DFT results

PBEsol predicts that HfZrSi2O8 (I-4m2, No. 119) has a mass density of 5.795 g/cm³, a ⟨dNN⟩ of 1.713 angstrom, a cell parameter a of 6.600 angstrom, a c lattice constant of 5.972 angstrom and a Zr-site bond length averaged over the 8 nearest neighbours of 2.195 angstrom.

SCAN predicts that Ta3W3N4 (P4mm, No. 99) (-1% axial strain in the [110] direction) has a calculated E_gap of 0.00 eV.